Formula; System; Functional; Remark; Result
pair of neutral Lu and Ta atoms in vacuum; lowest state identified, atoms colliding head-on, vs. initial relative kinetic energy; scalar-relativistic r²SCAN; "not checked against measurements; lacks spin-orbit coupling, which matters here"; "closest-approach distance at 1 eV 1.918 angstrom; closest-approach distance at 3 eV 1.821 angstrom; closest-approach distance at 10 eV 1.639 angstrom; closest-approach distance at 30 eV 1.436 angstrom; closest-approach distance at 100 eV 1.187 angstrom"
pair of neutral Ta and Hg atoms in vacuum; lowest state identified, atoms colliding head-on, vs. initial relative kinetic energy; scalar-relativistic MP2; "not checked against measurements; lacks spin-orbit coupling, which matters here; less sure, as one determinant describes the pair poorly"; "closest-approach distance at 3 eV 2.090 angstrom; closest-approach distance at 10 eV 1.814 angstrom"